Simulation summary

Task: estimate the M08-HX result for the Cs_K defect in K2SiP2 [Ibam, No. 72] (1-in-12 replacement).
Answer: calculated widest gap near the Fermi level 3.737 eV and calculated gap between filled and empty levels 3.737 eV